First-principles data

Compound  System  Method  Remark  Work function φ [eV]
LiSbSe$_{2}$  sheet, biaxial in-plane strain ε = +2%  DFT (PBEsol)  doubtful  4.80